DFT results

Q: What does hybrid DFT (HSE06) give for Cu2CdGeSe3Te in Cm?
A: The computed band gap is 0.8 eV.

Task: estimate the rVV10 result for C6H8B2Te4 in P-1 (at 1 GPa).
Answer: V/N 15 A^3/atom

Q: What does DFT (r2SCAN) give for Li2CuBiS4 in I-42m?
A: The ΔEf is -0.7 eV atom⁻¹.

Task: estimate the DFT (PBEsol) result for In4Ga2P3As3 in P3m1.
Answer: bulk modulus 64 GPa

Q: What does hybrid DFT (HSE06) give for PbBeZn2S4 in P3m1 (on the lattice of PbBeZn2Se4)?
A: The computed band gap is 1.0 eV.

Q: What does TASK give for MnN2O2 in P-3m1 (remark: doubtful)?
A: The direction-averaged hole mass mh (harmonic mean) is 3.595 m_e.

Q: What does TM give for NbNi in Pmma?
A: The V/N is 14 A^3/atom.

Task: estimate the DFT (LDA) result for ScSi2 in Cmcm (+3% shear strain between [010] and [100]).
Answer: N(E) within ~0.2 eV of EF 0.369 states/eV per atom, energy relative to the unstrained structure 3.987 meV atom⁻¹ and tangential stress 2.664 GPa

Q: What does HSE06+D3 give for ZrTiSnS6 in R3 (-1% biaxial strain in the (0001) plane)?
A: The computed minimum vertical band gap is 1.880 eV, the energy relative to the unstrained structure is 2.554 meV atom⁻¹ and the average in-plane normal stress (+ tensile, − compressive) is -1.651 GPa.

Task: estimate the WC result for CaFe4Sb12 in Im-3 (spins ferromagnetic).
Answer: N(E) within ~0.4 eV of EF 0.711 states/eV per atom, spin polarization around the Fermi energy -44.31 % and highest spin magnetic moment among all atomic sites 0.512 Bohr magnetons

Task: estimate the DFT (PBEsol) result for Ag3AlF8 in C222 (+2% uniaxial strain along [100], other dimensions held).
Answer: N(E) within ~0.4 eV of EF 0.523 states/eV per atom, energy relative to the unstrained structure 0.306 meV atom⁻¹ and uniaxial normal stress (compression negative) 0.917 GPa

Q: What does DFT (r2SCAN) give for SrNiCuAu in Pm?
A: The cell length a is 5.743 angstrom, the b is 4.278 angstrom, the lattice parameter c is 7.229 angstrom, the theoretical density is 8.074 g/cm³, the mean NN distance is 2.580 angstrom and the β (conventional cell) is 109.6 °.

Task: estimate the DFT (r2SCAN) result for Ir3PtAl4 in R-3m.
Answer: theoretical density 13.33 g/cm³, mean NN distance 2.589 angstrom, cell length a 4.262 angstrom, lattice parameter c 20.89 angstrom and avg. 1NN shell distance (Ir site) 2.743 angstrom

Task: estimate the MACE-MPA-0 (machine-learned potential) result for Y6Co4AgAu in I4/mmm.
Answer: V/N 21 A^3/atom

Q: What does hybrid DFT (HSE06) give for LiSc2BiO6 in R3 (-1.5% biaxial strain in the (0001) plane)?
A: The computed band gap is 4.0 eV.

Q: What does MS0 give for Ru5Pt2Si2Ge2 in P3m1 (at 15 GPa)?
A: The N(E) within ~0.4 eV of EF is 0.520 states/eV per atom.

Q: What does DFT (PBEsol) give for Cr4FeAl5 in P4/mmm (on the lattice of Ti4FeAl5)?
A: The spectral reflectance at 589 nm is 54.04 %, the refractive index at a wavelength of 589 nm is 2.468, the extinction coefficient at 589 nm is 3.075, the refractive index at a wavelength of 193 nm is 1.380 and the extinction coefficient at 193 nm is 2.713.

Q: What does PET-OMAD-S (machine-learned potential) give for Ge2Sn9C5 in R3m (remark: without LO-TO splitting)?
A: The highest Γ-point phonon frequency is 705 1/cm.

Q: What does hybrid DFT (HSE06) give for LiCuAg2Cl4 in Pmm2?
A: The computed band gap is 2.5 eV.

Task: estimate the hybrid DFT (HSE06) result for PbHgZn2Te4 in P3m1.
Answer: theoretical density 6.293 g/cm³, mean NN distance 2.779 angstrom, cell length a 4.473 angstrom, lattice parameter c 15.97 angstrom and average nearest-neighbor distance at the 4-coordinate Hg site 2.801 angstrom

Q: What does hybrid DFT (HSE06) give for RhPtCuAl6 in P4mm?
A: The N(E) within ~0.2 eV of EF is 0.329 states/eV per atom.

Task: estimate the BEEF-vdW result for Mn6ZnGe in P-6m2.
Answer: N(E) within ~0.2 eV of EF 1.401 states/eV per atom, spin polarization around the Fermi energy 46.16 % and highest spin magnetic moment among all atomic sites 1.361 Bohr magnetons

Q: What does DFT (r2SCAN) give for Au2InGa2 in P63/mmc (+2% uniaxial strain along [0001])?
A: The mean ε_trans is -0.663 %.

Q: What does B3PW91 give for Ba6ZrO8 in Fm-3m?
A: The computed band gap is 4.5 eV.